DFT results

Within DFT-r2SCAN, monoclinic GdSc3O6 in Pc is found to have an energy above the convex hull of competing phases of 50 meV per atom and a cohesive energy of 7.09 eV atom⁻¹.